Simulation summary

monoclinic ZrO<sub>2</sub>(-111) hydroxylated to 4.5 bridged OH groups/nm², C atom (bonded to 3 H and Si; one of 3 alike) of intact adsorbed SiMe3(OMe), adsorbate coverage of 0.75 per nm² by HSE06 ΔSCF on r2SCAN+rVV10 geometries (remark: not checked against measurements; a bond of the surface opens) -> C 1s core-level shift vs. C bonded to 3 H and Si in gas-phase SiMe3(OMe) -0.25 eV
α-cristobalite SiO2(101) with 2.4 OSiMe3 and 2.4 OH per nm², C atom (in a molecule with no bond to the surface; bonded to 3 H and C; C-C 1.54 Å; one of 5 alike) of intact adsorbed 2,2,6,6-tetramethyl-3,5-heptanedione (enol), coverage 0.61 per nm² by PBEsol ΔSCF on r2SCAN+rVV10 geometries (remark: not checked against measurements; one of several forms of this termination) -> core-level C 1s binding-energy shift (relative to C bonded to 3 H and C in gaseous Hthd, a weighted mean over 6 such atoms) -0.27 eV
amorphous Si3N4 with 4.3 NH2 and 4.3 NH per nm², C atom (in a molecule with no bond to the surface; bonded to 3 C and Ru; one of 2 alike) of intact adsorbed Ru(EtCp)2, coverage 0.86 per nm² by r2SCAN ΔSCF on r2SCAN+rVV10 geometries (remark: not checked against measurements; one small patch, and a learned potential made the glass; the surface is metastable, as it has a lower form) -> core-level C 1s binding-energy shift (relative to C bonded to 3 C and Ru in gaseous Ru(EtCp)2) -0.96 eV, initial-state part of the C 1s shift (relative to C bonded to 3 C and Ru in gaseous Ru(EtCp)2) -0.19 eV, final-state (screening) part of the C 1s shift (relative to C bonded to 3 C and Ru in gaseous Ru(EtCp)2) -0.77 eV
bare (111)-oriented copper surface, C atom (bonded to 2 H and 2 C; one of 2 alike) of intact adsorbed 3-hexyne, adsorbate coverage of 0.67 per nm² by r2SCAN ΔSCF on r2SCAN+rVV10 geometries (remark: not checked against measurements) -> core-level C 1s binding-energy shift (relative to C bonded to 2 H and 2 C in gaseous hexyne, after adding the adsorbate-free surface's work function) -1.82 eV, initial-state part of the C 1s shift (relative to C bonded to 2 H and 2 C in gaseous hexyne, after adding the adsorbate-free surface's work function) 0.63 eV, final-state (screening) part of the C 1s shift (relative to C bonded to 2 H and 2 C in gaseous hexyne, after adding the adsorbate-free surface's work function) -2.45 eV
bare (10-10) facet of hexagonal wurtzite ZnO, C atom (in C3H9Si; bonded to 3 H and Si; one of 3 alike) of the adsorbed product of the step SiMe3(NMe2) → SiMe3* + NMe2*, adsorbate coverage of 0.75 per nm² by HSE06 ΔSCF on r2SCAN+rVV10 geometries (remark: not checked against measurements; the product may have lower forms) -> shift in carbon 1s binding energy from its value for C bonded to 3 H and one Si in N,N-dimethyltrimethylsilylamine vapour -0.17 eV
α-Al<sub>2</sub>O<sub>3</sub> with a hydroxylated (0001) facet carrying terminal OH at 5.1 nm⁻² and bridged OH at 5.1 nm⁻², C atom (bonded to 3 H and C) of intact adsorbed EtOH, adsorbate coverage of 0.73 per nm² by r2SCAN ΔSCF on r2SCAN+rVV10 geometries (remark: not checked against measurements; a bond of the surface opens) -> ΔBE C 1s (ref. C bonded to 3 H and C in gas-phase EtOH) 0.63 eV, initial-state part of the C 1s shift (relative to C bonded to 3 H and C in gaseous EtOH) 1.72 eV, final-state (screening) part of the C 1s shift (relative to C bonded to 3 H and C in gaseous EtOH) -1.09 eV
SiO<sub>2</sub>/4H-SiC(1-100), C atom (bonded to 4 Si at 1.84 to 1.93 Å; 2.1 Å from the defect's centre; 2.9 Å into the 4H-SiC from the interface) at interstitial H (charge -1; 1.7 Å into the 4H-SiC from the interface) in a stack by HSE06 ΔSCF (remark: atoms' shifts narrowly missed their lab check; one small model of the interface) -> XPS binding-energy shift of C 1s from the same atom's defect-free value -0.65 eV
fluorinated (001) surface of monoclinic HfO<sub>2</sub> with a bridging F coverage of 7.6 nm⁻², C atom (bonded to H, O and 2 C) of intact adsorbed iPrOH, adsorbate coverage of 0.95 per nm² by HSE06 ΔSCF on r2SCAN+rVV10 geometries (remark: not checked against measurements; one of several forms of this termination; the surface is metastable, as it has a lower form) -> ΔBE(C 1s) vs. gas-phase iPrOH C bonded to H, O and 2 C 0.18 eV
bare (110)-oriented molybdenum surface, C atom (in C8H20N2Si; bonded to 3 H and C; 3.1 Å above the adsorbate-free surface's top heavy atom; one of 2 alike) of reacted SiH2(NEt2)2 (split into C8H21N2Si (on Mo) and H (on Mo)), adsorbate coverage of 0.65 per nm² by RPBE ΔSCF on r2SCAN+rVV10 geometries (remark: not checked against measurements; other products may be lower) -> core-level C 1s binding-energy shift (relative to C bonded to 3 H and C in gaseous SiH2(NEt2)2, after adding the adsorbate-free surface's work function) -1.05 eV
bare W(110), C atom (bonded to H, 2 C and Ru, and to W of the surface) of intact adsorbed Ru(EtCp)2, coverage 0.88 per nm² by r2SCAN ΔSCF on r2SCAN+rVV10 geometries (remark: not checked against measurements; partly dissociated, with a bond stretched by over 18%) -> C 1s core-level shift (CLS), vacuum-aligned by adding the adsorbate-free surface's work function, referenced to C bonded to H, 2 C and Ru in an isolated Ru(EtCp)2 molecule (heavy-neighbour distances 1.43, 1.43 and 2.18 Å) -0.67 eV, initial-state part of the C 1s shift (relative to C bonded to H, 2 C and Ru in gaseous Ru(EtCp)2, 1.43, 1.43 and 2.18 Å from its heavy neighbours, after adding the adsorbate-free surface's work function) 1.75 eV, final-state (screening) part of the C 1s shift (relative to C bonded to H, 2 C and Ru in gaseous Ru(EtCp)2, 1.43, 1.43 and 2.18 Å from its heavy neighbours, after adding the adsorbate-free surface's work function) -2.42 eV
AlN(10-10) surface with every topmost Al capped by one NH<sub>2</sub> and every topmost N by one H, C atom (in C2H5Zn; bonded to 2 H, C and Zn) of the adsorbed product of the step N-H* + ZnEt2 → N-ZnEt* + C2H6, adsorbate coverage of 1.08 per nm² by r2SCAN ΔSCF on r2SCAN+rVV10 geometries (remark: not checked against measurements; the product may have lower forms) -> ΔE<sub>B</sub>(C 1s) vs. C bonded to 2 H, C and Zn in the free ZnEt2 molecule -1.43 eV, C 1s CLS initial-state part vs C with 2 H, C and Zn neighbours in gaseous DEZn -0.26 eV, final-state (screening) part of the C 1s shift (relative to C bonded to 2 H, C and Zn in gaseous ZnEt2) -1.17 eV
Si(100)-(2×1), with one Cl on each dimer atom, C atom (in CH3; bonded to 3 H, and to Si of the surface) of reacted AlHMe2 (split into CH4AlCl (with Cl from the slab, on Cl) and CH3 (on Si)), coverage 0.85 per nm² by PBEsol ΔSCF on r2SCAN+rVV10 geometries (remark: not checked against measurements; other products may be lower) -> core-level C 1s binding-energy shift (relative to C bonded to 3 H and Al in gaseous AlHMe2) -0.75 eV